Simulation summary

According to r2SCAN+rVV10, the ligand transfer Cl* + CF3COOH → CF3COO* + HCl, which hands CF3COO to a top Hf atom (originally bonded to 4 O and 3 Cl) on chlorinated m-HfO2(-111) with 9.2 Cl/nm² (1.31 nm² surface cell) (remark: includes the strain of a crowded layer) has a zero-point correction to the activation barrier (from the adsorbed state) of -0.12 eV, a zero-point correction to the transition-state energy (relative to the separated reactants) of -0.10 eV and a zero-point correction to the adsorption energy before reaction of 0.02 eV.
At the r2SCAN+rVV10 level, the reaction O-TaCl2(OH)2* + H2O → O-TaCl(OH)3* + HCl (co-reactant's ligand exchange; following O-H* + TaCl5 → O-TaCl4* + HCl and then O-TaCl4* + H2O → O-TaCl3(OH)* + HCl and then O-TaCl3(OH)* + H2O → O-TaCl2(OH)2* + HCl; the grafted Ta is bonded to one O and one OH of the surface) on α-cristobalite SiO2(101) surface with 4.9 single silanol groups/nm² (1.63 nm² supercell) (remark: the saddle may be that of another motion) shows a zero-point correction to the activation barrier (from the adsorbed state) of -0.14 eV and a zero-point correction to the transition-state energy (relative to the separated reactants) of -0.02 eV.